First-principles data

Crystal; Symmetry; System; Theory; Remark; Result
amorphous InGaZnO4; -; "O atom (bonded to 1 In, 1 Ga and 1 Zn; 2.50 Å from the defect) at an O vacancy holding two H (charge +2; as one H on metal and a hydroxyl; the missing O was bonded to 1 In, 1 Ga and 1 Zn; nearest metals Zn at 1.9 Å, Ga at 2.0 Å, In at 2.5 Å, Ga at 2.7 Å and Ga at 3.1 Å)"; LAK on r2SCAN geometries; "such values missed their lab check; a learned potential made the glass"; ¹⁷O NMR quadrupolar coupling parameter C_Q 4.92 MHz
gaseous WO2Cl2⁺; -; doublet, cation of: dichlorodioxotungsten; ωB97X-D3(BJ); -; "zero-point energy correction 0.223 eV; lowest vibrational frequency in the harmonic approximation 125 cm-1; highest harmonic vibrational frequency 1047 cm-1"
bixbyite indium sesquioxide; Ia-3; Ni atom occupying an In lattice site (Ni_In), charge 0, spin 1/2, on the In site with 6 O at a mean 2.18 Å, about Ci symmetry, nucleus: O with 1 Ni at 1.96 Å and 3 In at 2.20 to 2.27 Å, 1.96 Å from the atom with the most spin, mean of 2 alike; HSE06; -; "¹⁷O principal hyperfine coupling constant (smallest in magnitude) 2.17 MHz; principal component of A(¹⁷O) with the second-largest magnitude -14.0 MHz; ¹⁷O HFC principal value A_ii (greatest in magnitude) -14.0 MHz; core contribution to the ¹⁷O Fermi contact term -6.14 MHz"
β-Si3N4(0001) with 6.0 OH and 6.0 NH per nm²; -; bis(dimethylamino)dimethylsilane adsorbed, 1.50 nm² cell; r2SCAN+rVV10; the slab has a lower form; "dipole moment change per cell upon adsorption (positive end outward = positive) 0.75 e Å; zero-point energy correction to the adsorption energy 0.02 eV; entropy change on adsorption (harmonic approximation, 250 °C, 1 bar) -194 J/(mol K)"
Si(100)-(2×1), with one F on each dimer atom; -; etch step (*Si)2(*SiF)SiF + H2O(g) → (*Si)2SiF(OH) + *SiHF (H2O breaking the Si-Si dimer bond), 1.18 nm² cell; HSE06-D3(BJ)//r2SCAN+rVV10; its k-points omit Γ, so the gap may be too wide; "calculated initial thin-slab band gap including surface states 1.88 eV; energy of the highest occupied state of the initial slab, referenced to vacuum -7.12 eV; E_LUMO (slab, before reaction, vs. vacuum) -5.24 eV; calculated thin-slab band gap including surface states at the transition state 1.84 eV; calculated HOMO–LUMO gap of the thin slab with the reaction products adsorbed, including surface states 1.92 eV"
RuSi (ruthenium monosilicide); Pm-3m; C at a vacancy trap on the Ru sublattice; PBEsol on rescaled r2SCAN geometries; not checked against measurements; "log₁₀ c_v for 50% C trapping at 100 °C (c_v in vacancies per host atom) -13.1; log₁₀ c_v for 50% C trapping at 400 °C (c_v in vacancies per host atom) -7.7; log₁₀ c_v for 50% C trapping at 800 °C (c_v in vacancies per host atom) -5.2"
unsupported (110) nanosheet comprising 3 cationic layers of orthorhombic Pbcn-Hf0.5Zr0.5O2; -; indexing cell: 5.0 × 5.7 × 5.2 Å, cation order: alternating Hf/Zr planes, adsorbates: none; r2SCAN+rVV10; "not checked against measurements; the k-mesh can miss a band edge"; "two-surface average ionization energy (IE) 6.71 eV; electron affinity referenced to the mean vacuum level of the two surfaces 2.13 eV; calculated band-gap energy (counting any surface states) 4.58 eV"
aqueous-phase H2O2 oxidation of the Ge-H bond in the GeH(GeH3)F-H cluster model of Ge; -; microsolvated by 3 additional H2O, c(etchant) = 1 mol/L, oxidation in multiple steps; ωB97M-V/SMD//B3LYP-D4; this method missed its lab check; "ΔE_elec of the reactant complex vs. separated reactants -28.9 kJ mol⁻¹; electronic energy change from the isolated reactants to the first TS (germanium–oxygen bond formation and 2 hydrogen transfers) 16.0 kJ mol⁻¹; electronic energy of the adduct intermediate relative to the separated reactants 15.6 kJ mol⁻¹; E_el(product complex) − E_el(separated reactants) -419.1 kJ mol⁻¹"
Hf0.5Zr0.5O2:Ge (Pca2₁, Ge on 6.25% of cation sites); -; lattice-matched to the polar phase's (001) plane under -1% biaxial strain, own minimum-energy orientation, cation disorder from a single Hf15Zr15Ge2O64 SQS; HSE06 on r2SCAN+rVV10 geometries; not checked against measurements; energy relative to the polar orthorhombic Pca2_1 film 0.0 meV per formula unit
clean Ru(0001); -; "reaction [C6H6N]* + HfCp2Cl2 → Cl* + [C6H6N]Hf(C5H5)2Cl* (HfCp2Cl2 = dichlorobis(cyclopentadienyl)hafnium) at a full inhibitor layer of aniline (bound by aniline → C6H6N* + ½ H2; 1.9 per nm²), supercell area of 1.57 nm²"; r2SCAN+rVV10; not checked against measurements; "ΔE‡ relative to the separated reactants -0.75 eV; surface reaction barrier starting from the adsorbed state 0.30 eV; E(adsorbed products) − E(separated reactants) -1.37 eV"
a shorted capacitor of polar (Pca21) Hf0.5Zr0.5O2 (001) between Mo(110) electrodes; -; 6 cation planes thick, ordered alloy, bcc Mo strained to fit the film, abrupt single-domain model, polarization counted from cubic fluorite; LDA on r2SCAN+rVV10 geometries; "the same calculation in HSE06 missed its lab check; the film is so thin that its interfaces distort its middle"; "Schottky barrier for electrons Φ_Bn (P away from the contact) 1.26 eV; n-type Schottky barrier with polarisation pointing towards the interface 1.11 eV; hole barrier Φ_h at the interface with negative bound polarization charge 2.75 eV; hole SBH at the interface on the head side of the polarization vector 2.89 eV"
monoclinic hafnium dioxide; -; Nb-Si pair (Nb_Hf–Si_Hf), charge +1, C1 symmetry, atom: the defect's Si, with 4 O as neighbours; r²SCAN; -; "maximum eigenvalue of the atom's 3×3 on-site Hessian block (all other atoms frozen) 40.8 eV/Å²; self-force constant along the middle principal axis with the rest of the lattice frozen 37.1 eV/Å²; on-site IFC (softest axis, other atoms fixed) 26.2 eV/Å²"